DFT results

Compound & Space group & Case & Method & Remark & Result & expt. \\
\hline
WMoS3Se & P3m1 & - & GFN1-xTB (tight binding) & - & cell volume per atom 17.7 Å³ per atom & - \\
KAgBr2 & P-3m1 & at 1 GPa & r2SCAN & - & ΔV/V -3.303 % & - \\
Nb2HfO6 & P42/mnm & - & LDA & doubtful: it includes the strain energy of another functional's geometry & heat of formation -3.26 eV/atom & - \\
B2AsSb & P3m1 & -1.6% biaxial strain in the (0001) plane & PBE & - & cell volume per atom 15.6 Å³ per atom & - \\
Mg3Cd2ZnSe6 & P1 & Cm order with 50% unlike pairs & LDA & doubtful: it includes the strain energy of another functional's geometry & relative energy taking the Cm atomic ordering with 40% unlike-species pairs as zero -1.764 meV/atom & - \\
YAlSe3 & R32 & under biaxial strain of -2% in the (0001) plane & MACE-MPA-0 (machine-learned potential) & - & cell volume per atom 24.4 Å³ per atom & - \\
PtIn2 & Fm-3m & +1% biaxial strain in the (001) plane & r2SCAN & without LO-TO splitting & highest optical phonon frequency at Γ 140 1/cm & - \\
AuZn & Pm-3m & lattice fixed to that of CuZn & PBEsol & - & average DOS within approximately ±0.2 eV of the Fermi level 0.205 states/eV per atom; Fermi velocity averaged over the Fermi surface 15.66 10⁵ m/s; arithmetic mean of the Voigt and Reuss shear moduli 69.09 GPa; modulus of elasticity (Hill average) 196.0 GPa; single-crystal elastic constant C11 423.1 GPa; single-crystal elastic constant C12 390.2 GPa & - \\
Ta2ZnPb & Pmmm & - & RPBE & - & calculated band gap Eg 0.00 eV & - \\
manganese aluminate spinel & Fd-3m & - & HSE06 & - & net magnetic moment μ 0.00 Bohr magnetons per atom & - \\
IrPtSi2 & Pmm2 & - & PBE & - & average DOS within approximately ±0.4 eV of the Fermi level 0.337 states/eV per atom & - \\
MoSnSi & P3212 & under biaxial strain of -3% in the (0001) plane & PBE+D2 & - & calculated lowest direct bandgap 0.450 eV & - \\
Fe7CoPdNi5 & P4mm & - & MACE-MPA-0 (machine-learned potential) & - & bulk modulus K 165 GPa & - \\
PdPtGe & Amm2 & +5.4% shear strain between [010] and [001] & PW91 & - & average DOS within approximately ±0.2 eV of the Fermi level 0.229 states/eV per atom & - \\
RuCoSi2 & P4/mmm & - & PBE & - & average DOS within approximately ±0.2 eV of the Fermi level 0.439 states/eV per atom; Fermi velocity averaged over the Fermi surface 4.074 10⁵ m/s & - \\
Zr2NO & R-3m & - & PBE & doubtful: it includes the strain energy of another functional's geometry & heat of formation -2.09 eV/atom & - \\
RbLiBa2Cl6 & P4/mmm & at 3 GPa & PBE & - & cell volume per atom 38.0 Å³ per atom & - \\
rock-salt gallium arsenide & - & - & LDA & - & average DOS within approximately ±0.2 eV of the Fermi level 0.532 states/eV per atom; Fermi velocity averaged over the Fermi surface 9.976 10⁵ m/s; E − EWZ 263.4 meV/atom & - \\
Mg3Au & P63/mmc & +1.6% biaxial strain in (0001), no Poisson relaxation & optB88-vdW & - & average DOS within approximately ±0.2 eV of the Fermi level 0.275 states/eV per atom; strain energy 4.754 meV/atom; ⟨σ∥⟩ (tension positive) 2.243 GPa & - \\
IrCu & Pm-3m & - & PW91 & - & average DOS within approximately ±0.2 eV of the Fermi level 1.751 states/eV per atom; Fermi velocity averaged over the Fermi surface 3.122 10⁵ m/s & - \\
B20 iron monosilicide & - & - & PBE & - & heat of formation -0.48 eV/atom & formation enthalpy = -19.2 kcal/mol (FeSi type) \\
Ta2WMoP4 & Pmm2 & +1% uniaxial strain along [100], other dimensions held & SCAN & - & calculated band gap Eg 0.00 eV & - \\
Ga3B3N5As & P3m1 & +1.5% biaxial strain in (0001), no Poisson relaxation & rev-vdW-DF2 & - & average DOS within approximately ±0.4 eV of the Fermi level 0.124 states/eV per atom; strain energy 5.693 meV/atom; ⟨σ∥⟩ (tension positive) 6.105 GPa & - \\
CdSe & Fm-3m & - & PBE+D3(BJ) & - & Fermi velocity averaged over the Fermi surface 4.266 10⁵ m/s; arithmetic mean of the Voigt and Reuss shear moduli 31.05 GPa; modulus of elasticity (Hill average) 81.04 GPa; relative energy vs. the P3221 polymorph 3.25 meV/atom & CdSe (P63mc): shear modulus = 15.3 GPa, Young's modulus = 50 GPa \\
beta-InSe & P63/mmc & +1.6% biaxial strain in the (0001) plane & MACE-MPA-0+D3(BJ) (machine-learned potential) & - & cell volume per atom 31.1 Å³ per atom & - \\
SnBi2Te4 & F222 & - & PET-OMAD-S (machine-learned potential) & - & cell volume per atom 33.9 Å³ per atom & - \\
ScB7N8 & Amm2 & - & PET-OMAD-S+D3(BJ) (machine-learned potential) & - & cell volume per atom 9.7 Å³ per atom & - \\
FeSbI & Pmn21 & - & GW (G0W0 from PBEsol) & - & calculated lowest direct bandgap 0.789 eV & - \\
TiMoS4 & Cm & - & optB88-vdW & - & calculated band gap Eg 0.00 eV & - \\
IrNiSi2 & Pmm2 & +2% biaxial strain in the (001) plane & optB88-vdW & - & average DOS within approximately ±0.2 eV of the Fermi level 0.293 states/eV per atom; Fermi velocity averaged over the Fermi surface 5.339 10⁵ m/s & - \\
Ga4TeSeS2 & P3m1 & - & r2SCAN+D3(BJ) & - & cell volume per atom 24.4 Å³ per atom & - \\
MoNi & P4/mmm & under biaxial strain of +1.6% in the (001) plane & r2SCAN & - & a-axis length 2.665 Å; cell length c 3.695 Å; crystal density 9.788 g cm⁻³; mean nearest-neighbour (NN) spacing 2.639 Å; minimum first-shell coordination distance d_min of Ni 2.639 Å; longest Ni bond length in the first coordination shell 2.665 Å & - \\